Simulation summary

At the PBEsol level, the band of the Mo-O stretch of O bonded to Mo and Si (mixed with the Si-O stretch of O bonded to Mo and Si; motion of the slab's own bonds; one mode per cell) at the reacting site after the step O-H* + MoO2Cl2 → O-MoO2Cl* + HCl on Si(100)-2×1 saturated with one OH and one H per dimer (OH groups aligned on one side of the row) (1.2 nm² cell) (remark: the product may have lower forms) shows an average length of the bonds undergoing the stretching vibration of 1.860 Å.